First-principles data

## the second transition state in the aqueous oxidation of the Si-P bond of Si(OH)3-PH2 (a cluster model of phosphorus-doped silicon) by H2O2, 3 further explicit waters, etchant at 1 mol/L, multistep oxidation; at this point: P-O forms, Si-P breaks, O-O breaks and 2 H transfers
B3LYP-D4/C-PCM results
Si-P distance (bond to the leaving group): 2.475 Å
magnitude of the imaginary frequency: 374 cm-1

## first intermediate in the aqueous oxidation of the Si-P bond of Si(OH)3-PH2 (a cluster model of phosphorus-doped silicon) by HO2⁻, 3 further explicit waters, etchant at 1 mol/L, multistep oxidation; at this point: adduct
B3LYP-D4/C-PCM results
Si-P distance (bond to the leaving group): 2.299 Å